## orthorhombic SrAg3F6 (space group Cmmm)
DFT (r2SCAN) results
volume: 16.9 Å³/atom

## orthorhombic VCrC (space group P21212)
DFT (PBEsol) results
volume: 10.0 Å³/atom